Calculated properties

La3GaAl4O12 in Cm, no. 8 by rMS-RPBEl (remark: doubtful: it includes the strain energy of another functional's geometry) → ΔE_mix vs. P21/m LaAlO3 and P21/m GaAlO3 35.92 meV atom⁻¹